First-principles data

* Al4Ca (I4/mmm), rearranged defect that began as C on Al's site, begun on the 4d Al site: RPBE (remark: not checked against measurements; a host atom left its site as it relaxed; may depend on the cell's size) formation energy relative to that of C's most stable site (extreme Al-rich limit, where a native defect costs no energy) 0.66 eV, formation energy relative to that of C's most stable site (extreme Ca-rich limit, where a native defect costs no energy) 0.33 eV, formation energy relative to that of C's most stable site (chemical potentials midway between their two extremes) 0.34 eV
* titanium disilicide (No. 63), C_{i}–V_{Ti} pair: PBEsol (remark: not checked against measurements; only metastable, as the same atoms are lower as a pair) formation energy relative to that of C's most stable site (extreme Ti-rich limit, where a native defect costs no energy) 3.10 eV, formation energy relative to that of C's most stable site (extreme Si-rich limit, where a native defect costs no energy) 0.08 eV, formation energy relative to that of C's most stable site (chemical potentials midway between their two extremes) 1.20 eV